Calculated properties

optB88-vdW run on tetragonal RhLaPF in P4/nmm, No. 129 finished: density of states within about 0.4 eV of the Fermi level = 0.495 states/eV per atom